Simulation summary

Na₆Al₂As₃P in Cm was studied in PBEsol, where its compression modulus equals 24 GPa.
Within HISS+SOC, BeCuAgGeSe₄ in I4̄ is found to have a calculated direct band gap of 0.991 eV.
Within MACE-MPA-0 (machine-learned potential), HIrS2 in R3m (remark: doubtful: it relaxed to a cell whose proportions differ from the given one's by over 8%) is found to have an atomic volume of 18.3 Å3/atom.
NbMo7 in P4/mmm was studied in r2SCAN (remark: without LO-TO splitting), where its highest phonon wavenumber at q = 0 (without LO–TO splitting) equals 271 cm^-1.
Mg3Zn3S2Te3Se in Cm (-2% uniaxial strain along [010]) was studied in PBEsol (remark: without LO-TO splitting), where its highest phonon wavenumber at q = 0 (without LO–TO splitting) equals 333 cm^-1.
InBi2Te in P-1 was studied in HSE06, where its near-Fermi-level density of states (DOS, window half-width ≈ 0.4 eV) equals 0.235 states/eV per atom.
BaSrAlNbO₆ in F4̄3m was studied in PET-OMAD-S (machine-learned potential), where its Debye temperature from elastic constants equals 592.2 K.
ZrTi₂AgN in P4/mmm (-1% axial strain in the [110] direction) was studied in r2SCAN, where its mean transverse normal strain equals 0.266 %.
Within r2SCAN, ZrV₃B₄ in Pmm2 (using the ZrTa₃B₄ cell parameters) is found to have a λep of 0.407 and a mean free path of electrons at room temperature of 3.973 nm.
Within r2SCAN, Ta₆C₅ in C2/m (under biaxial strain of +2% in the (001) plane, other dimensions fixed) (remark: without LO-TO splitting) is found to have a highest phonon wavenumber at q = 0 (without LO–TO splitting) of 711 cm^-1.
Within HSE06, Mo3Al2Si4 in C2 (remark: doubtful: it includes the strain energy of another functional's geometry) is found to have a formation energy from the elements of -0.49 eV atom⁻¹.
Within PBEsol, CaMg₂H₆ in P4/mmm (biaxial ε∥ = +1.6%, (110) plane) is found to have a static relative permittivity of 13.7.
TiCuAl2 in P4/mmm was studied in EAM (force field) (remark: doubtful: it relaxed to a cell whose proportions differ from the given one's by over 8%), where its compression modulus equals 78 GPa.
Within SevenNet-l3i5 (machine-learned potential), MgNi₂Ga in P4/mmm is found to have a lowest zone-centre optic mode frequency (negative when imaginary) of 144.0 cm^-1.
tantalum phosphide (TaP) in I4₁md (biaxial ε∥ = +1.6%, (001) plane) was studied in r2SCAN, where its atomic volume equals 16.0 Å3/atom.
Within rev-vdW-DF2, PtS2 in R-3m (-3.6% biaxial strain in the (0001) plane) is found to have a unit-cell edge length a of 3.440 Å, a c lattice constant of 32.97 Å, a ρ_calc of 7.641 g cm⁻³, a nearest-neighbor distance averaged over all atoms of 2.377 Å, a shortest Pt nearest-neighbour distance of 2.375 Å and a maximum first-shell bond length around platinum of 2.382 Å. As measured, unstrained PtS2 (P-3m1) has a density of 7.85 g/cm³ (300 K).
Ta₂In in I4/mmm was studied in HSE06, where its formation energy from the elements equals 0.05 eV atom⁻¹.
Cd₅S₂Se₃ in R3m (under biaxial strain of +1% in the (0001) plane, other dimensions fixed) was studied in vdW-DF2, where its total energy per atom referenced to zero strain equals 1.398 meV/atom and its average in-plane stress (tensile positive) equals 0.916 GPa.
In₂CoSn in P6₃/mmc was studied in mTASK, where its net spin moment equals 0.34 μB/atom.
Al₄AsSb₃ in Pmm2 was studied in PET-OMat-S (machine-learned potential), where its compression modulus equals 52 GPa.
Within PBEsol, CsLaTi₂O₆ in C2/m is found to have a Debye temperature from elastic constants of 385.3 K.
AgBS₂ in I4̄2d was studied in PBEsol, where its electron band mass equals 0.37 m₀.
Within r2SCAN+rVV10, sulfur trioxide (SO₃) in P2₁/c (biaxial ε∥ = +3%, (010) plane) is found to have a calculated direct band gap of 6.232 eV.
Within r2SCAN+rVV10, Ni₇Ge in Fm3̄m (biaxial ε∥ = +2.4%, (001) plane) is found to have a net spin moment of 0.47 μB/atom.
Within HSE06, bixbyite Al2O3 in Ia-3 is found to have a calculated direct band gap of 7.398 eV. As measured, Al2O3 (α, R-3c) has a band gap of 8.8 eV (direct).
Within HSEsol, Ba₃Zn₃SbAs₂H₃ in R3 is found to have a calculated direct band gap of 2.067 eV, a hole eff. mass (directional harmonic avg.) of 0.249 m₀, a Hill shear modulus of 37.58 GPa, a Hill-averaged Young's modulus of 90.81 GPa, a c11 of 123.3 GPa and a c12 of 31.82 GPa.
Within PBEsol, Mg₂PdO₄ in Cmmm is found to have a static relative permittivity of 8.9.
Sc₃GaN₄ in I4/mmm was studied in HSE06, where its calculated Eg equals 1.62 eV.
Within OFR2, MgRhNi₂C in P4/mmm is found to have a near-Fermi-level density of states (DOS, window half-width ≈ 0.2 eV) of 0.670 states/eV per atom.
Within r2SCAN, AcHgO₆I in P312 (biaxial ε∥ = +1%, (101̄0) plane) is found to have a total energy per atom referenced to zero strain of 1.121 meV/atom and an average in-plane stress (tensile positive) of 1.145 GPa.
InGa₂NAs₂ in Imm2 (+1.12% shear deformation between [100] and [001]) was studied in mBEEF, where its near-Fermi-level density of states (DOS, window half-width ≈ 0.2 eV) equals 0.044 states/eV per atom.
Within PBEsol, LaYMo2N6 in Amm2 (-2.25% biaxial strain in the (010) plane) (remark: without LO-TO splitting) is found to have a highest phonon wavenumber at q = 0 (without LO–TO splitting) of 933 cm^-1.